Computed values

According to AM05+U, Mg<sub>2</sub>Zn<sub>2</sub>S<sub>3</sub>Se (space group P3m1, No. 156) has a hole mass (harmonic mean over directions) of 0.477 m_e.

At the PBE level, Sr<sub>2</sub>Pd<sub>4</sub>As<sub>2</sub>SbP (space group P4mm, No. 99) (+2.4% biaxial strain in (100), no Poisson relaxation) shows a density of states within about 0.2 eV of the Fermi level of 0.476 states/eV per atom, an energy relative to the unstrained cell of 13.13 meV/atom and a mean in-plane stress, positive in tension of 3.982 GPa.

According to PBE, a 2D sheet of MgHgCl<sub>4</sub> has an ionization energy of 7.64 eV.

According to BLYP, h-BN (space group P63/mmc) (remark: doubtful) has a hole mass (harmonic mean over directions) of 1.006 m_e.

At the TPSS level, Cd<sub>4</sub>GeS<sub>3</sub>Te<sub>2</sub> (space group I4mm, No. 107) shows a density of states within about 0.2 eV of the Fermi level of 0.124 states/eV per atom.

According to LDA, Sc<sub>2</sub>Ge<sub>2</sub>Te<sub>5</sub> (space group P-3m1, No. 164) (-2% (0001) biaxial strain) has a calculated band gap of 0.48 eV.

According to PBE, LuInGa<sub>2</sub>O<sub>6</sub> (space group P-3m1, No. 164) (fixed ScInGa<sub>2</sub>O<sub>6</sub> cell) has a mean electron mass of 0.26 m_e.

According to LDA, SnSiGe<sub>2</sub> (space group P-4m2, No. 115) (under uniaxial strain of -1% in the [100] direction) has a calculated band gap of 0.00 eV.